Computed values

When the etch step (*O)4Si + HCl(g) → (*O)3SiCl + *OH (HCl breaking the Si-O back bond) on dehydroxylated α-quartz SiO₂(0001) with siloxane bridges (simulation cell of 1.44 nm²) is calculated with HSE06-D3(BJ)//r2SCAN+rVV10 with a ωB97M-V cluster correction (remark: not checked against measurements), the reactant adsorption energy (negative if bound) is -0.23 eV and the energy of the product state with respect to the non-interacting reactants is -0.50 eV.